NdMg2RuO6 (Pc), (011) surface by DFT (r2SCAN) (remark: may be polar) => γ_surf 1.50 J/m2
Sr2MgWO6 (#225) by DFT (r2SCAN) => average volume per atom 12.4 Å³ per atom